DFT results

We ran optB88-vdW//rev-vdW-DF2 on cyclo[CH(SiH3)CHCHCHCH] adsorbed on Sc/Si-terminated ScSi(010) (axes c < a < b) (remark: the same calculation in rev-vdW-DF2 missed its lab check; the program warned about an electronic state) and found that its adsorption energy, with more negative values meaning stronger binding is -2.24 eV and its formation energy referenced to gas-phase SiH4, CH4 and H2 is 3.73 eV.

When N2 adsorbed on fluorinated monoclinic ZrO2(-111), with 18.0 F per nm² (coverage 0.75 per nm², intact) is calculated with ωB97M-V//r²SCAN+rVV10 (remark: not checked against measurements; the surface is metastable, as it has a lower form), the Ead (negative values indicate attraction to the surface) is -0.24 eV.

We ran r²SCAN+rVV10 on adsorbed BF3 on bare Rh(111) (coverage 1.01 per nm², intact) (remark: this method missed its lab check) and found that its Ead (negative values indicate attraction to the surface) is -0.36 eV.

We ran rev-vdW-DF2//r²SCAN+rVV10 on the MoCl5 adsorption complex on an isolated two-dimensional MoS2 single layer (coverage 0.72 per nm², intact) (remark: not checked against measurements) and found that its Ead (negative values indicate attraction to the surface) is -0.48 eV.

When SiHMe3 adsorbed on Mo(110), with half a layer of O in threefold hollows (2×1) (coverage 0.89 per nm², intact) is calculated with rev-vdW-DF2 (remark: not checked against measurements; at best metastable, as a reacted form is lower in r2SCAN+rVV10), the Ead (negative values indicate attraction to the surface) is -0.84 eV.

When NH3 adsorbed on a bare GaSb(110) slab (coverage 0.63 per nm², intact) is calculated with HSE06-D3//r²SCAN+rVV10 (remark: the same calculation in r2SCAN+rVV10 missed its lab check), the Ead (negative values indicate attraction to the surface) is -1.24 eV.

When PH3 adsorbed on silanol-terminated α-cristobalite SiO2(101), 4.9 single (non-geminal) silanols per nm² (coverage 0.61 per nm², intact) is calculated with HSE06-D3//r²SCAN+rVV10 (remark: the same calculation in r2SCAN+rVV10 missed its lab check), the Ead (negative values indicate attraction to the surface) is -0.40 eV.

We ran HSE06-D3//r²SCAN+rVV10 on HF on GaN(0001) with Cl:top-Ga = 3:4 (coverage 0.95 per nm², intact) (remark: not checked against measurements; distant slab atoms move, so it may depend on the cell's size; the slab has an unscreened polarization field) and found that its Ead (negative values indicate attraction to the surface) is -0.39 eV.

When H2/RuAl(100) (Al-terminated, Al precoverage 7.4 nm⁻²) (1.07 nm² cell) is calculated with rev-vdW-DF2 (remark: this method missed its lab check on clean surfaces; a stray imaginary mode, so a lower structure may lie near), the adsorption energy, with more negative values meaning stronger binding is -0.08 eV and the shift in adsorption energy vs. the clean surface (positive if weaker) is -0.03 eV.

We ran optB88-vdW//rev-vdW-DF2 on adsorbed Al(C2H5)2Br on Al/Sc-terminated Al3Sc(111) (remark: the same calculation in rev-vdW-DF2 missed its lab check; some starts fell apart, so it may be short-lived) and found that its adsorption energy, with more negative values meaning stronger binding is -1.80 eV and its formation energy referenced to solid Al and gas-phase HBr, CH4 and H2 is -0.30 eV.

We ran rev-vdW-DF2 on CH2CHCH2-precovered Ir(111) (2.9 CH2CHCH2 per nm²) with adsorbed N2O (1.03 nm² cell) (remark: this method missed its lab check on clean surfaces) and found that its adsorption energy, with more negative values meaning stronger binding is -0.90 eV and its shift in adsorption energy vs. the clean surface (positive if weaker) is -0.34 eV.

We ran ωB97M-V//r²SCAN+rVV10 on acetylacetone (enol) adsorbed on amorphous Al2O3 with 7.2 F per nm² (coverage 0.90 per nm², intact) (remark: not checked against measurements; one small patch, and a learned potential made the glass; the surface is metastable, as it has a lower form) and found that its Ead (negative values indicate attraction to the surface) is -2.03 eV.

When SiClF3 on Ni-terminated δ-Ni2Si(100), indexed with b < a < c is calculated with RPBE//rev-vdW-DF2 (remark: the same calculation in rev-vdW-DF2 missed its lab check), the adsorption energy, with more negative values meaning stronger binding is 0.12 eV and the formation energy (gas-phase reference states: HF, SiH4, HCl, H2) is -4.04 eV.

We ran rev-vdW-DF2 on CO2 adsorbed on θ-CuAl2(001) with Al termination (remark: this method missed its lab check) and found that its adsorption energy, with more negative values meaning stronger binding is -1.43 eV and its formation energy referenced to gas-phase H2O, CH4 and H2 is 0.55 eV.

When SiMe3Cl adsorbed on hydroxylated bixbyite Y2O3(111), with 3.1 bridging OH per nm² (coverage 0.52 per nm², intact) is calculated with rev-vdW-DF2//r²SCAN+rVV10 (remark: not checked against measurements; at best metastable, as a reacted form is lower in r2SCAN+rVV10), the Ead (negative values indicate attraction to the surface) is -0.62 eV.

When SiMe2Cl2 adsorbed on bare Si(100), with buckled dimers (p(2×2)) (coverage 0.85 per nm², intact) is calculated with ωB97M-V//r²SCAN+rVV10 (remark: the same calculation in r2SCAN+rVV10 missed its lab check; at best metastable, as a reacted form is lower in r2SCAN+rVV10), the Ead (negative values indicate attraction to the surface) is -0.75 eV.

When an AlF3 adsorbate on γ-phase TiAl(110) with Al termination is calculated with RPBE//rev-vdW-DF2 (remark: the same calculation in rev-vdW-DF2 missed its lab check), the adsorption energy, with more negative values meaning stronger binding is -1.66 eV and the formation energy referenced to solid Al and gas-phase HF and H2 is -5.17 eV.

When RuCp2 adsorbed on bare Cu2O(111) (coverage 0.81 per nm², intact) is calculated with RPBE-D3//r²SCAN+rVV10 (remark: not checked against measurements), the Ead (negative values indicate attraction to the surface) is -1.17 eV.

When pyridine adsorbed on Ge(100)-(2×1), with one Cl on each dimer atom (coverage 0.78 per nm², intact) is calculated with r²SCAN+rVV10 (remark: not checked against measurements; a bond of the surface opens), the Ead (negative values indicate attraction to the surface) is -0.56 eV.

We ran HSE06-D3//r²SCAN+rVV10 on HNMe2 adsorbed on hydroxylated rutile SnO2(110), with 4.7 terminal OH and 4.7 bridging OH per nm² (coverage 0.78 per nm², intact) (remark: not checked against measurements; depends on the slab's thickness) and found that its Ead (negative values indicate attraction to the surface) is -0.73 eV.

When MoF6 adsorbed on Si-terminated tetragonal MoSi2(112) precovered with 7.3 H per nm² (1.24 nm² cell) is calculated with optB88-vdW//rev-vdW-DF2 (remark: the same calculation in rev-vdW-DF2 missed its lab check on clean surfaces; the surface itself rearranges; the layer rearranges into a higher form than its reference, and a lower one may exist; a ligand has nearly left the adsorbed molecule), the adsorption energy, with more negative values meaning stronger binding is -1.86 eV and the shift in adsorption energy vs. the clean surface (positive if weaker) is 0.83 eV.

We ran RPBE//rev-vdW-DF2 on Al(dmap)I2 adsorbed on Al/Ni-terminated NiAl(110) (dmap: 1-dimethylamino-2-propoxide) (remark: the same calculation in rev-vdW-DF2 missed its lab check; a bond is so stretched that an adsorbate may be little more than its pieces; some starts fell apart, so it may be short-lived) and found that its adsorption energy, with more negative values meaning stronger binding is 0.24 eV and its formation energy (against Al(s), CH4(g), H2O(g), NH3(g), HI(g) and H2(g)) is 2.61 eV.

We ran ωB97M-V//r²SCAN+rVV10 on EtNH2 adsorbed on fluorinated monoclinic HfO2(-111), with 18.3 F per nm² (coverage 0.76 per nm², intact) (remark: not checked against measurements; the surface is metastable, as it has a lower form; a bond of the surface opens) and found that its Ead (negative values indicate attraction to the surface) is -1.73 eV.

We ran rev-vdW-DF2 on BuNH2 adsorbed on Ru(0001), with a full layer of H in fcc hollows (coverage 0.99 per nm², intact) (remark: not checked against measurements) and found that its Ead (negative values indicate attraction to the surface) is -0.66 eV.